DFT results

1. pristine AlN(10-10), Hf atom (bonded to 4 N, and to 2 N of the surface) of intact adsorbed Hf(NMe2)4, coverage 0.59 per nm²: r²SCAN+rVV10 (remark: partly dissociated, with a bond stretched by over 18%) length of the shortest hafnium–nitrogen bond 2.04 Å, max. Hf-N bond distance 2.50 Å, shortest Hf–N bond length to the surface 2.24 Å, maximum bond length r_max(Hf–N_surf) 2.32 Å, vertical distance above the highest heavy atom of the adsorbate-free surface 1.7 Å